- (100) ScAgSe₂ surface (P2₁2₁2₁, No. 19), thickness t = 7.9 Å: r²SCAN+D3(BJ) calculated band gap 1.89 eV